| formula | case | method | remark | smallest F-Cu spacing around the F solute [Å] | smallest F-N spacing around the F solute [Å] | Bader charge of solute F [e] | Voronoi volume V_V of solute F [Å³] |
|---|---|---|---|---|---|---|---|
| F at the Cu/TaN coincidence phase boundary, (111) plane of Cu against the N-terminated (0001) plane of WC-type TaN | solute at its lowest-energy site, one per 0.66 nm², with TaN strained -0.6% and -0.6% to fit a 4:3 surface-cell match at 30° rotation | r2SCAN | an idealized interface, with no sites tried inside the TaN | 2.08 | 2.71 | -0.75 | 11.1 |